Computed values

compound & symmetry & case & functional & remark & result \\
\hline
MnHgTe2 & #160 & (11-20) surface, 9.1 Å thin film & PBE & not the ground state & E_vac − E_F 4.36 eV \\
In2Al3P2As3 & #160 & (11-20) surface, 8.2 Å thin film & PBE & - & electron affinity χ 4.02 eV \\
In3Ga2P3As2 & #8 & neutral indium vacancy (VIn) (next to 4 P), supercell of 30 atoms & PBE & - & calculated highest occupied to lowest unoccupied eigenvalue gap 0.000 eV \\
hexagonal GaTe & P63/mmc & Zn substituting for Ga, 1 in 16 & PBE+D3(BJ) & doubtful & substitution energy 0.42 eV \\
Ge5SiN8 & #82 & bismuth-on-germanium substitution (BiGe) (site 2 of 2), 1 of 10 replaced & PBE & doubtful: the moment doesn't fit the electron count, so bands are partly filled on this k-mesh & total magnetic moment per cell 0.778 Bohr magnetons; largest local spin magnetic moment μ_spin 0.101 Bohr magnetons \\
TaNb5N6 & #189 & (10-10) surface, 13.3 Å thin film & r2SCAN & - & specific surface energy 3.20 J/m^2 \\
β-silicon nitride & #176 & germanium-on-silicon substitution (GeSi), 1 of 12 replaced & PET-OMat-S+D3(BJ) (machine-learned potential) & - & substitution energy 2.60 eV \\
ZrSnS2Se2 & #10 & phosphorus-on-selenium substitution (PSe), x_P = 25% & PBE & doubtful & N(E) within ~0.4 eV of E_F 0.349 states/eV per atom \\